PBE run on Al6As5Sb [P3m1], Ge substituting for As (site 2 of 5), 1 in 20 (remark: doubtful: the moment doesn't fit the electron count, so bands are partly filled on this k-mesh) finished: total magnetization of the cell = 0.555 μB, maximum local spin moment = 0.042 μB